- aqueous-phase [CrF(H₂O)₅]2+, octahedral quartet, three unpaired electrons: ωB97M-V/SMD//B3LYP-D4 with no outer waters Wiberg index for the chromium–fluorine bond 0.59, minimum Cr–water Wiberg bond order 0.29, highest Wiberg bond index (WBI) between Cr and a coordinated water molecule 0.35